formula  space group  case  method  K_0 [GPa]
Mg2Al2FeS6  C2/m, No. 12  -  PET-OMat-S (machine-learned potential)  76
YRhC  P42/mmc, No. 131  -  PET-OMat-S (machine-learned potential)  134
ScAg5As  P4/mmm, No. 123  on the lattice of ScPd5As  PBEsol  214
ReCoIn  I4mm, No. 107  -  r2SCAN  193
LiAuF2  R-3m, No. 166  -  PBEsol  69
Pd2MnGa  Fm-3m, No. 225  -  r2SCAN  154
HfTaVN3  P3m1  -  PET-OMAD-S (machine-learned potential)  266
Li2SnF6 (lithium hexafluorostannate)  P-31m, No. 162  -  SevenNet-0 (machine-learned potential)  56
CuAl3As2S2  P-4m2, No. 115  -  PBEsol  80
IrAgCoCu  P3m1, No. 156  -  SevenNet-l3i5 (machine-learned potential)  175
Sr3Sc2O7  I4/mmm, No. 139  -  MACE-MPA-0 (machine-learned potential)  107
MoCo5PtAl  Amm2, No. 38  -  MACE-MPA-0 (machine-learned potential)  211
RuCuCo  P3m1, No. 156  -  PET-OMat-S (machine-learned potential)  186
Hf3CoNi2Si3  P3m1, No. 156  -  MACE-MPA-0 (machine-learned potential)  129
Ta2NbW5  Cmmm, No. 65  -  PET-OMAD-S (machine-learned potential)  245
W2Ru5Pt  Amm2, No. 38  -  r2SCAN  333
Pb4SSe2Te  Imma, No. 74  Imma order with 62% unlike pairs  PET-OMAD-S (machine-learned potential)  48
InGaMgS4  R3m  -  r2SCAN  74
Cu2PbSeS2  Cc, No. 9  -  PET-OMAD-S (machine-learned potential)  62
SrAuAs  P63/mmc, No. 194  -  PBEsol  64
LiTaPtZn  F-43m  -  PBEsol  174
ZrV2S4  Cm  -  MACE-MPA-0 (machine-learned potential)  74
CaTiH4  R-3m, No. 166  on the lattice of SrTiH4  PBEsol  51
Ta2Si (ditantalum silicide)  I4/mmm, No. 139  -  HSE06  212